First-principles data

H-terminated Si(111) with 5.2 H per nm² replaced by Br, one impact of a neutral 25 eV Ar atom, incident along the normal, aimed at a point 0.1 Å from the highest Si atom, on a line that passes 0.11 Å from H 1.5 Å above the top and 0.10 Å from Si at the top, slab at 0 K, depths below the host's highest atom, negative above it; r2SCAN molecular dynamics (remark: one trajectory, not a mean); projectile depth position (t = 1.2 fs) -4.43 Å; projectile depth position (t = 7.1 fs) -3.78 Å; projectile depth position (t = 13 fs) -3.14 Å; projectile depth position (t = 19 fs) -2.52 Å; projectile depth position (t = 22.1 fs) -2.23 Å; projectile depth position (t = 26.5 fs) -1.89 Å
low-quartz SiO$_{2}$(0001) with 9.7 geminal silanol groups per square nanometre, one impact of a neutral 25 eV Ar atom, incident along the normal, on a line that passes 1.53 Å from O at the top and 1.77 Å from H 0.1 Å below the top, slab at 0 K, depths below the host's highest atom, negative above it; r2SCAN molecular dynamics (remark: one trajectory, not a mean); projectile depth position (t = 1.2 fs) -2.97 Å; projectile depth position (t = 7.1 fs) -2.32 Å; projectile depth position (t = 13 fs) -1.68 Å; projectile depth position (t = 19 fs) -1.05 Å; projectile depth position (t = 25.3 fs) -0.44 Å; projectile depth position (t = 32.4 fs) 0.09 Å
dimerized Si$_{0.5}$Ge$_{0.5}$(100) (2×1) with one Cl adsorbed on every dimer atom, one impact of a neutral 50 eV Ar atom, incident at 75° from the normal, on a line that passes 1.85 Å from Cl 1.9 Å above the top and 1.08 Å from Cl 2.0 Å above the top, slab at 0 K, depths below the host's highest atom, negative above it; r2SCAN molecular dynamics (remark: one trajectory, not a mean); projectile depth position (t = 0.8 fs) -5.38 Å; projectile depth position (t = 5 fs) -5.21 Å; projectile depth position (t = 9.2 fs) -5.04 Å; projectile depth position (t = 13.4 fs) -4.87 Å; projectile depth position (t = 17.6 fs) -4.70 Å; projectile depth position (t = 21.7 fs) -4.54 Å
MoS$_{2}$ (monolayer), one impact of a neutral 25 eV Xe atom, incident along the normal, aimed at a point 0.1 Å from the highest Mo atom, on a line that passes 1.77 Å from S at the top and 1.80 Å from S at the top, slab at 0 K, depths below the host's highest atom, negative above it; r2SCAN molecular dynamics (remark: one trajectory, not a mean); projectile depth position (t = 1.3 fs) -3.72 Å; projectile depth position (t = 11.6 fs) -3.10 Å; projectile depth position (t = 22.4 fs) -2.45 Å; projectile depth position (t = 33.5 fs) -1.80 Å; projectile depth position (t = 46.4 fs) -1.17 Å; projectile depth position (t = 69.2 fs) -0.48 Å